Computed values

Compound  Method  Remark  Nearest S neighbor distance at the minimum-energy binding site [angstrom]  had at the global-minimum site (zero at the clean surface's outermost atom) [angstrom]  Atoms-in-molecules (AIM) charge at the lowest-energy site [e]  Magnitude of the Hirshfeld atomic spin population N↑ − N↓ of the adatom at the minimum-energy site [μB]
Sn/1T-PtS2 monolayer (single adatom)  r2SCAN+rVV10  -  2.67  1.89  0.92  0.00
Y/1T-SnS2 monolayer (single adatom)  r2SCAN+rVV10  may depend on the cell and k-mesh  2.57  0.95  1.84  0.00